First-principles data

Calculations on AgTe2Se (space group I4/mmm) (-4.5% uniaxial strain along [001]) with DFT-PBEsol yield an average volume per atom of 24.4 Å3/atom.
Calculations on Si4Ge3Sn (space group Pm, No. 6) (-1.5% biaxial strain in the (100) plane) with DFT-PBE yield a strain energy per atom of 5.614 meV atom⁻¹ and an average in-plane normal stress (+ tensile, − compressive) of -2.595 GPa.
With PBE+D3(BJ), we obtain for Ga3AlN3P (space group P3m1) (+1.5% biaxial strain in the (0001) plane, other dimensions held) a calculated bandgap of 0.00 eV.
With revPBE, we obtain for Sr2RuNbO6 (space group I4/m, No. 87) (+1.6% biaxial strain in the (001) plane) a DOS within ~0.2 eV of E_F of 0.323 states/eV per atom, a spin polarisation near the Fermi level of -82.69 % and a max. atomic spin moment m_s of 0.677 μB.
Calculations on Cd2SSe (space group P4/mmm, No. 123) (-1.6% uniaxial strain along [001]) with PBEsol+SOC (remark: without LO-TO splitting) yield a top zone-centre optical mode of 219 cm⁻¹.
With DFT-PBE, we obtain for HfMoN2 (space group P-3m1, No. 164) (-4.5% biaxial strain in the (0001) plane, other dimensions held) a mean nearest-neighbour distance of 2.167 Å, a distance from hafnium to the closest atom in its first coordination shell of 2.216 Å and a maximum distance from Hf to its first-shell neighbors of 2.216 Å.
Calculations on Sn3SiGe4 (space group Cm, No. 8) (+1% biaxial strain in the (001) plane, other dimensions held) with DFT-PBEsol yield a strain energy per atom of 2.079 meV atom⁻¹ and an average in-plane normal stress (+ tensile, − compressive) of 1.242 GPa.
Calculations on NbVGa6 (space group C2/m, No. 12) with WC yield a DOS within ~0.2 eV of E_F of 0.226 states/eV per atom.
Calculations on SnSi3C4 (space group Pmm2, No. 25) with PBE+D3(BJ) yield a lowest ω_opt(Γ) (< 0 if imaginary) of 168.8 cm⁻¹.
With rVV10, we obtain for InBiS2 (space group P-6m2, No. 187) an average volume per atom of 30.1 Å3/atom.
Calculations on AsVSe4 (space group P-6m2, No. 187) (on the lattice of SbVSe4) with PBE+D3(BJ) yield a magnetization M of 0.16 μB per atom.
Calculations on a 2D sheet of molybdenum trioxide (+0.75% biaxial strain in its plane) with PET-OMAD-S (machine-learned potential) yield a strain energy per atom of 0.951 meV atom⁻¹ and a mean in-plane 2D stress (positive = tensile) of 1.122 N/m.
Calculations on ZrTaC2 (space group R3m, No. 160) with PET-OMAD-S (machine-learned potential) yield an E_f of -0.18 eV/atom.
With DFT-PBEsol, we obtain for Sn3SiC4 (space group P-43m, No. 215) a hole eff. mass (directional harmonic avg.) of 0.500 m_0, a Voigt–Reuss–Hill shear modulus of 101.9 GPa, an aggregate Young's modulus Y (VRH) of 250.5 GPa, a C11 of 243.7 GPa and a C12 of 108.9 GPa.
Calculations on HfZr4N5 (space group R-3m, No. 166) (+2% biaxial strain in the (0001) plane, other dimensions held) with PET-OMat-S (machine-learned potential) yield a strain energy per atom of 15.70 meV atom⁻¹ and an average in-plane normal stress (+ tensile, − compressive) of 10.09 GPa.
Calculations on Sc2PBr (space group P4/mmm, No. 123) (at 8 GPa) with rSCAN yield a calculated bandgap of 0.00 eV.